We ran vdW-DF on LuScSiGeO7 (P1) (remark: doubtful) and found that its reciprocal of the direction-averaged inverse hole effective mass is 3.008 m0. We ran PBE+D3(BJ) on an isolated sheet of ordered GaTe0.5Se0.5 (P-3m1) (3 layers thick) (remark: doubtful) and found that its ionization potential (IP) is 4.8 eV. When BaSiGe (I41md) is calculated with optB88-vdW (remark: doubtful: it includes the strain energy of another functional's geometry), the mixing enthalpy with respect to I41/amd BaGe2 and I41/amd BaSi2 is 14.85 meV per atom. We ran PET-OMat-S (machine-learned potential) on GdCo3Ni2 (P6/mmm) and found that its arithmetic mean of the Voigt and Reuss shear moduli is 58.33 GPa, its Young's modulus E in the Hill approximation is 152.7 GPa, its stiffness matrix element C11 is 206.4 GPa, its stiffness matrix element C12 is 106.0 GPa, its stiffness matrix element C13 is 83.29 GPa and its stiffness matrix element C33 is 242.2 GPa. We ran PBE on the (100) surface of TaNiAl2 (I-4m2) (3.8 Å film) and found that its mean distance to the closest neighbouring atom is 2.538 Å, its height difference between the highest and lowest nuclei in the film is 2.821 Å and its minimum distance between any two atoms is 2.503 Å. We ran PBE on NaLiO (Pnma) and found that its E_f is -1.5 eV/atom. We ran r2SCAN on ordered PbHf0.5Ti0.5O3 (I4mm) and found that its a is 5.672 Å and its unit cell dimension c is 8.318 Å. When N substituting for O (next to 1 Hf and 1 Sn) in HfSnO4 (Pmma) (12.5% N) is calculated with r2SCAN, the calculated widest band gap in the vicinity of the Fermi level is 1.553 eV and the calculated HOMO-LUMO energy gap ΔEHL is 1.553 eV.